Calculated properties

Task: estimate the SG4 result for Ca₃Mg₃Ge₂O₂ (space group Fmm2, #42) (remark: doubtful).
Answer: energy of mixing ΔE_mix (reference states: Ca₃GeO and Mg₃GeO, both in space group Imma) 16.80 meV per atom

Task: estimate the rev-vdW-DF2 result for Ca₅MgGe₂O₂ (space group Imm2, #44) (remark: doubtful: it includes the strain energy of another functional's geometry).
Answer: energy of mixing ΔE_mix (reference states: Ca₃GeO and Mg₃GeO, both in space group Imma) 8.703 meV per atom